- FeSi-type chromium monosilicide: r²SCAN bulk modulus K 225 GPa
- KPd2P2 (I4/mmm, #139): r²SCAN electronic density of states near the Fermi level (within about 0.2 eV) 0.433 states/eV per atom, directionally averaged bare plasma frequency 5.075 eV, intraband plasma frequency ω_p (E ∥ ab) 6.158 eV, c-axis Drude plasma frequency 1.197 eV, direction-averaged ρλ 13.58 10⁻¹⁶ Ω m², in-plane ρλ product 9.236 10⁻¹⁶ Ω m²
- Sc2Ge (P63/mmc, #194): SevenNet-l3i5 (machine-learned potential) (remark: without LO-TO splitting) highest optical phonon frequency at Γ 219 cm-1
- BeZn2S2Te (P3m1, #156): M06-HF theoretical E_g 6.45 eV
- SrMn2Sb2 (P-3m1, #164): HISS (remark: not the ground state; doubtful: it relaxed to a cell whose proportions differ from the given one's by over 8%) volume 29.7 Å³/atom
- Gd5ScTeO12 (P1, #1): GGA-PBEsol calculated density 7.428 g/cm3, mean NN distance 2.078 Å, cell length a 6.369 Å, unit-cell edge length b 6.481 Å, lattice parameter c 6.485 Å, mean nearest-neighbour (NN) distance of gadolinium for a coordination number of 7 2.359 Å
- SrPtBi2 (Cmmm): GGA-PBEsol calculated density 10.00 g/cm3, mean NN distance 2.829 Å, cell length a 6.149 Å, unit-cell edge length b 8.738 Å, lattice parameter c 4.330 Å, average distance from the Bi site to its 3 nearest neighbors 2.908 Å
- PtPdCu2 (Fm-3m): MACE-MPA-0 (machine-learned potential) volume 13.8 Å³/atom